First-principles data

ZrPt in Cmcm, wavelength: 633, thickness: 10 by DFT (PBEsol) => b* 4, C*ab 4, solar absorptance of a flat surface 43 %, visible light transmission (VLT) at 10 nm film thickness 26 %, width of the spectral range with hyperbolic behavior 0.00 eV, reflectance contrast between polarisations at 633 nm 15 points